| Formula | Functional | Remark | Result | experiment |
|---|---|---|---|---|
| baddeleyite-structured zirconia(111) covered by AgMg(110) | r2SCAN+rVV10 | - | interfacial spacing d 1.59 angstrom | - |
| gallium nitride/a-LaO1.09N0.27 interface | r2SCAN with hybrid band edges | a learned potential made the glass | valence band offset (hole barrier) -0.727 eV | - |
| rhodium ditelluride/ML zirconium disulfide | r2SCAN+rVV10 with HSE06 band edges | this method failed a lab check: a barrier's change between two contacts, against spectra | Schottky barrier to the conduction band 0.316 eV; Schottky barrier to the valence band 1.67 eV | - |
| silicon/a-Ta0.9Nb0.1O2.5 interface | r²SCAN | a learned potential made the glass; this method failed its lab check | insulator density 6.322 g/cc; electronic dielectric constant of the gate insulator 3.926 | - |
| Hf3Cr/a-Al2O3 gate stack | r2SCAN with HSE06 band edges | a learned potential made the glass; doubtful | Schottky barrier to the valence band 4.819 eV | - |
| gallium nitride/a-Al0.7Ti0.3O1.41N0.16 interface | r²SCAN | a learned potential made the glass | insulator density 3.079 g/cc; electronic dielectric constant of the gate insulator 3.427 | - |
| Pt(001) on HfO2(−111) (baddeleyite structure) | r2SCAN+rVV10 with HSE06 band edges | - | Schottky barrier to the conduction band 2.78 eV | Pt on HfO2: Schottky barrier for electrons 3.3 eV (film, from band gap minus valence band offset, XPS) |
| Amm2 BaTiO3(100) on Im-3 IrP3(100) | r2SCAN+rVV10 | - | work per unit area to separate the interface into two free surfaces 1.19 J m-2; smallest cross-interface atomic separation 1.59 angstrom; interface dipole (ID) -3.58 eV | - |
| F-43m AlAs(110) on I-42d ZnSnAs2(110) | r2SCAN+rVV10 | - | work per unit area to separate the interface into two free surfaces 1.73 J m-2; smallest cross-interface atomic separation 2.45 angstrom; interface dipole (ID) -0.01 eV | - |
| I4/mmm CsAuCl3(001) on I-4 ZnGa2S4(100) | r2SCAN+rVV10 with HSE06 band edges | - | valence band offset of CsAuCl3 with respect to ZnGa2S4 2.42 eV; conduction band offset of CsAuCl3 with respect to ZnGa2S4 -0.31 eV | - |
| Pnma LaAsTe(101) on I-42m Cu2CdGeTe4(001) | r2SCAN+rVV10 with HSE06 band edges | - | valence band offset of LaAsTe with respect to Cu2CdGeTe4 0.08 eV; conduction band offset of LaAsTe with respect to Cu2CdGeTe4 0.01 eV | - |
| Si0.6875Ge0.3125/Si0.4375Ge0.5625 on Si(001) | HSE06 + SOC | - | conduction band offset of Si0.4375Ge0.5625 with respect to Si0.6875Ge0.3125 0.096 eV; valence band offset of Si0.6875Ge0.3125 with respect to Si0.4375Ge0.5625 -0.258 eV; calculated energy gap of Si0.6875Ge0.3125 0.896 eV; calculated energy gap of Si0.4375Ge0.5625 0.733 eV | - |
| RbDyS2(11-20) with a tantalum carbide (100) overlayer | r2SCAN+rVV10 with HSE06 band edges | this method failed a lab check: a barrier's change between two metals on one substrate; 4f levels left out | Schottky barrier to the conduction band 0.79 eV; Schottky barrier to the valence band 2.35 eV | - |
| P6/mmm MgB2(10-11) on P-6m2 MoP(10-11) | r2SCAN+rVV10 | - | work per unit area to separate the interface into two free surfaces 2.91 J m-2; smallest cross-interface atomic separation 2.14 angstrom; contact potential difference Φ(MgB2) − Φ(MoP) -0.78 eV | - |
| TcZr/a-ZrO2 gate stack | r²SCAN | a learned potential made the glass | workfunction of the detached gate metal 3.598 eV; rigid work of separation 3.870 J m-2 | - |
| aluminum nitride (11−20) covered by tantalum(110) | r2SCAN+rVV10 | this method failed its lab check | reversible work per unit area to separate the interface into two free surfaces 2.72 J m-2; work of adhesion W_ad (at most 2γ_metal) 2.72 J m-2; Young contact angle θ_Y 93 ° | - |
| tetragonal germanium dioxide (100)/t-ZrO2(100) stack | r2SCAN+rVV10 with HSE06 band edges | - | valence band offset of GeO2 with respect to ZrO2 -0.05 eV; conduction band offset of GeO2 with respect to ZrO2 -1.99 eV | - |
| P-4m2 InGaP2(112) [zincblende (110)] on P-4m2 Ga2AsP(112) [zincblende (110)], fit 2 | r2SCAN+rVV10 | - | reversible work per unit area to separate the interface into two free surfaces 1.88 J m-2; min. cross-interface atomic distance 2.34 angstrom; interfacial dipole step Δ_dip -0.07 eV | - |
| Rh2Si on top of silicon(111), with Au segregated at the interface | r2SCAN with HSE06 band edges | this method failed its lab check | Schottky barrier to the conduction band 0.67 eV; Schottky barrier to the valence band 0.45 eV | - |
| La3In on GaN(10-10) | r2SCAN with HSE06 band edges | this method failed its lab check | Schottky barrier to the conduction band 0.58 eV; Schottky barrier to the valence band 2.58 eV | - |
| magnesium fluoride (100) covered by indium(101) | r2SCAN+rVV10 with HSE06 band edges | - | Schottky barrier to the conduction band 1.99 eV | - |
| P63/mmc Ru(0001) on Fm-3m TaC(100) | r2SCAN+rVV10 | - | work per unit area to separate the interface into two free surfaces 3.41 J m-2; smallest cross-interface atomic separation 2.04 angstrom; contact potential difference Φ(Ru) − Φ(TaC) 1.64 eV | - |
| Ir(111) on C-ended W2C(110) (ζ-Fe2N structure) | r2SCAN+rVV10 | - | interfacial spacing d 1.81 angstrom | - |
| magnesium fluoride (101) covered by molybdenum(110) | r2SCAN+rVV10 with HSE06 band edges | - | Schottky barrier to the conduction band 3.06 eV | - |